Computed values

optB88-vdW//r²SCAN+rVV10 gives the reaction MoOF4 → MoOF3* + F* on bare C54-TiSi$_2$(001) slab (slab cell with a surface area of 1.57 nm²) (remark: not checked against measurements; its electronic state is in doubt; other bonds change too; the slab has a lower form) a reaction energy (from the separated reactants to the adsorbed products) of -5.36 eV.